First-principles data

formula	space group	case	functional	remark	result	measured
hexagonal Mg2Cl3Br (11-20)	P-6m2, hexagonal	8.6 Å slab	HSE03	-	computed bandgap 4.1 eV	-
orthorhombic ZrWSi	Ima2, orthorhombic	-	PW91	-	DOS within ~0.2 eV of EF 0.547 states/eV per atom	-
rhombohedral Sc3PO7	R3m, rhombohedral	point defect F_O (4-fold site), doped with 14.3% fluorine	MS2	-	net spin magnetisation per cell 1 μB; maximum spin magnetic moment on a single atom 0.241 μB	-
tetragonal aurous iodide	P42/ncm, tetragonal	nanosheet, layer count 1	PBE+D3(BJ)	-	orientationally averaged effective hole mass (harmonic average) 0.410 m_0	-
tetragonal SnPbO2	P4/nmm, tetragonal	nanosheet, 2-layer stack	LDA	-	IP 5.5 eV	-
FeTi2S4	C2/m	(001) surface, 15.2 Å film	PBEsol	doubtful	E_surf 1.7 J m⁻²	-
Si9C	R3m	(11-20) surface, 7.4 Å film	PBEsol	-	E_surf 1.2 J m⁻²	-
ferroelectric orthorhombic hafnium dioxide (100)	-	7.9 Å slab	PBE0@PBE	-	electron affinity 2.1 eV	HfO2 (phase not stated): electron affinity = 2.5 eV